Simulation summary

DFT (LDA) predicts that a (10-10)-oriented surface of hexagonal VMoSi (space group P-62m) (11.5 Å thick) has a density of states within about 0.2 eV of the Fermi energy of 0.766 states/eV per atom.
hybrid DFT (HSE06) predicts that a (010)-oriented surface of monoclinic Ca2RuSi2 (space group C2/m) (8.5 Å thick) has a work function of 3.28 eV.
DFT (PBEsol) predicts that A15 Nb3Te has a density of states within about 0.4 eV of the Fermi energy of 0.522 states/eV per atom.
DFT (r2SCAN) gives monoclinic SrCa5S6 (space group C2/m) a ΔH_f of -2.47 eV/atom.
PBEsol+DMFT gives a freestanding sheet of hexagonal Ni3GaTe2 (space group P63/mmc) (4-layer stack) a maximum long-time d-shell magnetic moment in the paramagnetic phase of 0.088 μ_B, a max. d-shell μ_inst of 0.999 μ_B and a quasi-particle mass in units of the bare band mass of 1.311.
PET-MAD-S 1.6+D3(BJ) (machine-learned potential) predicts that monoclinic Sb2Se2S (space group C2/m) has a bulk modulus of 40 GPa.
hybrid DFT (HSE06) gives a neutral S vacancy defect (Vac(S)) (site 6 of 7) in triclinic MgZn7S7Te (space group P1) (supercell of 32 atoms) a mean radial displacement of the defect's first coordination shell (positive outward) of -0.180 Å and a maximum displacement of a host atom from its unrelaxed position of 0.647 Å.
DFT (LDA) predicts that a (10-10)-oriented surface of hexagonal CaCu2Ge (space group P63/mmc) (3.6 Å thick) (remark: doubtful: it includes the strain energy of another functional's geometry) has an E_surf of 1.45 J m-2.
DFT (r2SCAN) predicts that monoclinic RbEuAsS3 (space group P21/c) has a maximum local spin moment of 6.526 μ_B.
SevenNet-l3i5 (machine-learned potential) gives tetragonal palladium silicide (space group P4/nmm) (remark: without LO-TO splitting) a top zone-centre optical mode of 432 cm⁻¹.
r2SCAN+D3(BJ) predicts that monoclinic NbTe2Se (space group Pm) has a mean bond length at the Te site for 3-fold coordination of 2.854 Å and a mean bond length at the Se site for 3-fold coordination of 2.683 Å.
r2SCAN+SOC gives Sn replacing In (Sn(In)) (site 1 of 2) in tetragonal YZnIn6 (space group P4/mmm) (site fraction 1/24) (remark: doubtful: it includes the strain energy of another functional's geometry) a substitution energy E_sub of 0.10 eV.